Calculated properties

Crystal  Space group  System  Method  Result
rhombohedral CaAl2B2O7  R32, no. 155  P = 4 GPa  HSE06+BSE  electron–hole binding energy of the lowest direct excitonic state 1.185 eV; EX (lowest bright state) 5.470 eV; refractive index at λ = 589 nm from the Bethe–Salpeter equation 1.644
orthorhombic MgPb4Se5  Immm, no. 71  -  r²SCAN  formation enthalpy -0.80 eV per atom
monoclinic ordered Ga0.5Al0.25In0.25As0.75Sb0.25  Cm, no. 8  -  evGW0@r2SCAN  calculated smallest valence-to-conduction band gap at the same k-point 1.076 eV
orthorhombic TaTi2  Cmmm, no. 65  -  HSE06  density of states N(E) averaged over approximately EF ± 0.2 eV 1.572 states/eV per atom